Mg2CdSn3O6 [Cm], neutral O vacancy (site 3 of 3), 48-atom cell, from the pure elements / HSE06+D3(BJ) (remark: doubtful: it includes the strain energy of another functional's geometry) / E$_f$ 4.47 eV
β-tellurium(VI) oxide, (10$\bar{1}$0)-oriented surface, film 4.3 angstroms in thickness / HISS (remark: doubtful: the cells may differ in a second way, such as a distortion that only some of them made, so their differences needn't come from the stated change) / electron affinity (EA) 6.89 eV
Nb$_{15}$In [#221], neutral In-on-Nb antisite defect (In$_{Nb}$) (site 3 of 4), 32 atoms per supercell / DFT (PBEsol) / DOS near E$_F$ (about ±0.4 eV) 1.058 states/eV per atom
BaPtCu [P-6m2] / r2SCAN meta-GGA / unit cell dimension a 4.354 Å / c-axis lattice parameter 4.509 Å
YPt$_5$As [#123], neutral Pt vacancy defect (Vac$_{Pt}$) (10-fold site), 28-atom supercell, elemental reference states / SCAN+rVV10 (remark: doubtful: it includes the strain energy of another functional's geometry) / E$_f$ 1.40 eV
PtS$_2$ (platinum disulphide), nanosheet / DFT (PBEsol) / calculated widest gap in the density of states around E$_F$ 1.784 eV / calculated occupied-unoccupied gap 1.784 eV
HfGe$_2$ (hafnium digermanide) [#63], (110)-oriented surface, film 3.7 angstroms in thickness / r2SCAN meta-GGA / DOS near E$_F$ (about ±0.2 eV) 0.484 states/eV per atom
Au$_7$Bi [#225], Sn substitutional on Bi (Sn$_{Bi}$), 1 out of 4 / DFT (PBEsol) / DOS near E$_F$ (about ±0.4 eV) 0.342 states/eV per atom
SrMgPt2Sn [I-4m2], (100) surface, 4.3 Å film / HSE06 hybrid DFT (remark: doubtful: it includes the strain energy of another functional's geometry) / surface energy γ 0.98 J/m2
TaIr2 [I41/amd], (001) surface, 12.0 Å film / r2SCAN meta-GGA / average nearest-neighbour interatomic distance 2.721 Å / geometric slab thickness excluding atomic radii 9.857 Å / minimum distance between any two atoms 2.705 Å
Pt$_2$ZnGa$_2$ [#164] / MS-B86bl / DOS near E$_F$ (about ±0.4 eV) 0.305 states/eV per atom
TiCu$_2$Al [#194], neutral Cu vacancy defect (Vac$_{Cu}$), 32 atoms per supercell / r2SCAN meta-GGA / DOS near E$_F$ (about ±0.4 eV) 0.475 states/eV per atom
WMoS$_2$Te$_2$ [#6], Sb substitutional on Te (Sb$_{Te}$) (site 2 of 4), 1 out of 8 / r2SCAN+rVV10 / substitution energy 1.21 eV
Zr$_2$WTiTe$_8$ [#12], nanosheet, 1 monolayer / rVV10 / average nearest-neighbour interatomic distance 2.832 Å / thickness between the outermost atoms 3.722 Å / unit cell dimension a 6.622 Å / unit-cell edge length b 7.701 Å
Ta$_2$Ru [#139], (001)-oriented surface, film 19.3 angstroms in thickness / HSE06 hybrid DFT (remark: doubtful: it includes the strain energy of another functional's geometry) / surface energy γ 4.12 J/m2
SrAl4O7 [C2/c], In substituting for Al (site 1 of 2), 1 in 16 / HSE06 hybrid DFT / calculated widest gap in the density of states around E$_F$ 5.314 eV / calculated occupied-unoccupied gap 5.314 eV [observed: SrAl4O7 (C2/c): optical gap 5.11 eV (powder, doped with 15% Dy3+, combustion synthesis, UV absorption)]
MgZn$_5$O$_6$ [#6], Ag substitutional on Zn (Ag$_{Zn}$) (site 3 of 5), 1 out of 10 / PBEsol+D3(BJ) / net spin magnetisation per cell 0.996 Bohr magnetons / largest local magnetic moment (spin contribution) 0.287 Bohr magnetons
Ni$_8$Al [#139], (001)-oriented surface, film 3.5 angstroms in thickness / PBEsol+SOC / magnetization M 0.46 μB per atom
TiTa$_5$Al$_2$C$_4$ [#164] / HSE06 hybrid DFT / bulk modulus B 235 GPa
rutile magnesium difluoride, (110)-oriented surface, film 13.1 angstroms in thickness / r2SCAN meta-GGA / surface energy γ 0.77 J/m2
LaLuAl2O6 [Imm2], neutral Lu-on-La antisite, 40-atom cell / HSE06 hybrid DFT / calculated widest gap in the density of states around E$_F$ 6.042 eV / calculated occupied-unoccupied gap 6.042 eV
Ti$_4$NiGe$_3$ [#140] / DFT (PBEsol) / heat of formation -0.68 eV atom⁻¹
In$_4$N$_2$PAs [#156] / DFT-LDA / DOS near E$_F$ (about ±0.4 eV) 0.107 states/eV per atom
Mg$_2$LaZn$_2$Sn$_2$ [#166], (11$\bar{2}$0)-oriented surface, film 11.7 angstroms in thickness / r2SCAN+SOC (remark: doubtful) / DOS near E$_F$ (about ±0.2 eV) 0.387 states/eV per atom
BaAu$_3$Ge [#129] / DFT (PBEsol) / volume per atom 22.9 Å3/atom
BaRu$_2$Ge$_2$ [#70], neutral interstitial Ru (Ru$_{i}$), 30 atoms per supercell / DFT (PBEsol) / DOS near E$_F$ (about ±0.4 eV) 0.485 states/eV per atom
La$_2$Ag$_4$AlCdIn$_2$ [#99] / HSE06 hybrid DFT (remark: doubtful: it includes the strain energy of another functional's geometry) / heat of formation -0.32 eV atom⁻¹
NiPSe$_3$ (nickel phosphorus triselenide) [#148], nanosheet, 1 monolayer / rev-vdW-DF2 (remark: not the ground state) / DOS near E$_F$ (about ±0.2 eV) 0.663 states/eV per atom / DOS spin polarization near E$_F$ 19.00 % / largest local magnetic moment (spin contribution) 0.598 Bohr magnetons
Mg$_4$MnSTe$_4$ [#82], (100)-oriented surface, film 9.8 angstroms in thickness / HSE06 hybrid DFT / electron affinity (EA) 3.87 eV
Ag4Hg2SiGeSe4Te4 [C2] / TASK / CBM effective mass 0.11 mₑ
TiRu$_3$P$_2$ [#26], neutral Ru vacancy defect (Vac$_{Ru}$) (site 2 of 3), 24-atom supercell, elemental reference states / HSE06 hybrid DFT (remark: doubtful: it includes the strain energy of another functional's geometry) / E$_f$ 2.88 eV
In2Ge [Fm-3m], (110) surface, 9.5 Å film / DFT (PBEsol) / surface energy γ 0.49 J/m2